HSE06@PBE predicts that the (11-20) surface of delafossite AgAlO2 (space group R-3m) (5.8 Å film) has a calculated smallest direct gap of 2.756 eV.
DFT-LDA predicts that the (11-20) ordered GaP0.5As0.5 surface (space group R3m) (slab thickness = 3.9 Å) has a calculated smallest direct gap of 1.831 eV. When GaP0.5As0.5 (alloy, F-43m) is measured, the smallest direct gap is 2.04 eV (polycrystal, 1e+17 carriers per cm³, 300 K, electroreflectance).